{"compound": "Pd", "space_group": "R-3m", "method": "r2SCAN", "permittivity at 633 nm (ε1)": -15, "permittivity at 633 nm (ε2)": 20}
{"compound": "Ir12RuMn3", "space_group": "P4/mmm", "method": "r2SCAN", "energy of formation [eV per atom]": -0.19}
{"compound": "IrIn6O12", "space_group": "R-3", "method": "r2SCAN", "mean spins with what they induce (Ir) [μB]": 3}
{"compound": "Sn6Fe6Tm", "space_group": "P6/mmm", "method": "r2SCAN", "remark": "4f levels left out", "calculated band gap with spin-orbit coupling [eV]": 0.00}
{"compound": "ZrK4S4", "space_group": "P-1", "method": "HSE06", "calculated least direct gap [eV]": 4.19, "calculated band gap with spin-orbit coupling [eV]": 4.12}
{"compound": "SrGeB2O6", "space_group": "R-3", "method": "r2SCAN shifted to the HSE06 gap", "refractive index at long wavelengths": 1.71, "electronic permittivity": 2.93, "refractive index at 589 nm": 1.73, "birefringence at long wavelengths": 0.065, "birefringence at 589 nm": 0.069, "Abbe number": 67}
{"compound": "TiCs2IBr5", "space_group": "I4mm", "method": "HSE06", "calculated band gap [eV]": 2.15}
{"compound": "SrS2", "space_group": "Immm", "method": "r2SCAN+rVV10 shifted to the HSE06 gap", "refractive index at 589 nm (along a)": 2.52, "refractive index at 589 nm (along b)": 2.01, "refractive index at 589 nm (along c)": 2.04}